{"formula": "wurtzite AlN", "sg": "P63mc", "case": "O on N's site next to a vacancy of Al, charge +1, spin 3/2, about Cs symmetry, nucleus: Al with 4 N at 1.87 to 1.88 Å, 1.88 Å from the atom with the most spin, mean of 2 alike, the higher in isotropic coupling's size of 2 such", "xc": "PBEsol on HSE06 geometries", "remark": "a state with opposed spins is lower; the ground state is unsure; the sign means little, as η is near 1", "aluminum-27 nuclear quadrupole coupling eQV_zz/h [MHz]": -2.74}